MgZnSi2P3N (P1); PBE; alloy formation enthalpy from the P21 parent compounds MgZnSi$_{2}$N$_{4}$ and MgZnSi$_{2}$P$_{4}$: 72.38 meV atom⁻¹